Computed values

r²SCAN gives Ta₄CoSi in I422 (+1.6% uniaxial deformation along [110]) a lowest optical phonon at the zone centre (negative if imaginary) of 92.26 cm⁻¹.
PET-OMAD-S (machine-learned potential) predicts that tetragonal SrCuO₂ (+1.6% (001) biaxial strain, out-of-plane dimension fixed) has a lowest optical phonon at the zone centre (negative if imaginary) of 139.1 cm⁻¹.